Simulation summary

We ran PET-OMat-S (machine-learned potential) on Cu$_{2}$AgBr$_{3}$ in I$\bar{4}$m2 and found that its volume is 25.6 Å³ per atom. We ran rev-vdW-DF2 on Pb4C3Ge in P3m1 and found that its energy of formation is 1.26 eV per atom. We ran r²SCAN+SOC on InPGe in P6$_{3}$/mmc (remark: doubtful: it relaxed to a cell whose proportions differ from the given one's by over 8%) and found that its density of states within about 0.2 eV of the Fermi level is 0.408 states/eV per atom. When LiF in Fm-3m (at 6 GPa) is calculated with DFT-PBEsol, the lattice constant a is 3.912 Å, the density is 2.877 g/cm³, the mean distance to the nearest neighbour is 1.956 Å and the shortest distance from Li to another atom is 1.956 Å. Experiment gives LiF (Fm-3m) at ambient pressure a = 4.02 Å. Experiment gives LiF (cubic, Fm-3m) at ambient pressure a density of 2.64 g/cm³ (298 K).